compound; symmetry; system; functional; remark; result; observed
In2Ga5Sb7 (indium gallium antimonide); No. 8; -; optB86b-vdW; doubtful: it includes the strain energy of another functional's geometry; ΔHf -0.1 eV atom⁻¹; -
Co-Cu-Sn compound CoCuSn4; No. 123; (101) surface plane, 14.4 Å film; PBEsol; -; density of states within about 0.2 eV of the Fermi energy 0.497 states/eV per atom; -
Fe-Co-Ni-Sn compound Fe4CoNiSn6; No. 71; -; BLYP; -; total magnetic moment per atom 0.4 μ_B/atom; -
Ti-Nb-W-Al compound TiNb2WAl12; No. 35; neutral vacant Al site (next to 8 Al, 3 Nb and 1 W), 48-atom cell; r2SCAN-L; -; density of states within about 0.4 eV of the Fermi energy 0.283 states/eV per atom; -
VCl3 (vanadium chloride); No. 148; sheet, 2 layers; r2SCAN; -; max. atomic spin moment ms 1.863 Bohr magnetons; -
BaHBrCl; No. 6; -; PBEsol; -; "orientationally averaged electronic relative permittivity εr,∞ 3.330; long-wavelength index of refraction (isotropic average) 1.825"; -
Ir5Rh3; P4/mmm; Ag substituting for Rh (site 2 of 2), 16.7% Ag; MN15-L; -; density of states within about 0.4 eV of the Fermi energy 1.087 states/eV per atom; -
TiNiSb (titanium nickel antimonide); No. 216; (110) surface plane, 10.4 Å film; HSE06; doubtful: it includes the strain energy of another functional's geometry; specific surface energy 1.2 J/m2; -
Te2As2Se; No. 166; sheet, 1 layer; LAK; doubtful: it includes the strain energy of another functional's geometry; ΔHf 0.1 eV atom⁻¹; -
Pt4SeS3O16; No. 44; -; SevenNet-0 (machine-learned potential); doubtful: it relaxed to a cell whose proportions differ from the given one's by over 8%; ΔHf -0.6 eV atom⁻¹; -
Ba2PoMnO6; No. 225; neutral Mn antisite on the Po site, 40-atom cell, from the pure elements; TM; "not the ground state; doubtful: it includes the strain energy of another functional's geometry"; formation energy E_f -0.8 eV; -
Hf-Ta-Mn compound HfTaMn2; No. 123; (110) surface plane, 4.3 Å film; BEEF-vdW; doubtful: it includes the strain energy of another functional's geometry; specific surface energy 2.4 J/m2; -
GaAl2PAs2; No. 71; (100) surface plane, 7.2 Å film; vdW-DF-cx; doubtful: it includes the strain energy of another functional's geometry; specific surface energy 0.9 J/m2; -
V2RhC (vanadium rhodium carbide); No. 194; (11-20) surface plane, 7.1 Å film; HSE06; -; density of states within about 0.2 eV of the Fermi energy 0.522 states/eV per atom; -
Mg-Y-Al compound MgYAl4; No. 71; (100) surface plane, 11.2 Å film; PBEsol; -; specific surface energy 1.2 J/m2; -
HgSe (mercury selenide); No. 31; (100) surface plane, 3.9 Å film; HSE06; -; theoretical direct band gap 1.743 eV; bulk HgSe (F-43m): band gap = 0.0 eV (zero-gap material)